Computed values

scalar-relativistic r2SCAN run on pair of neutral Zr and Hg atoms in vacuum, lowest state found, positive when the dipole vector (− to +) points toward Hg finished: dipole moment (0.35 Å apart) = -0.90 D, dipole moment (0.4 Å apart) = -5.13 D, dipole moment (0.45 Å apart) = -1.62 D, dipole moment (0.5 Å apart) = -2.23 D, dipole moment (0.6 Å apart) = -5.77 D, dipole moment (0.7 Å apart) = -5.29 D